Computed values

Se vacancy filled by N<sub>2</sub> in a freestanding 2H-WSe<sub>2</sub> monolayer by r2SCAN+rVV10 (remark: the same atoms are lower as another defect; not checked against measurements) -> E<sub>f</sub>(q = 0), N<sub>2</sub> gas and solid Se references 2.99 eV
S on W's site in free-standing monolayer 2H-WS2 by DFT-HSE06 (remark: not checked against measurements) -> formation energy when neutral (from α-S and bcc W) 6.94 eV, neutral-state formation energy at the W-rich chemical potential limit 8.31 eV, neutral-state formation energy at the S-rich chemical potential limit 4.19 eV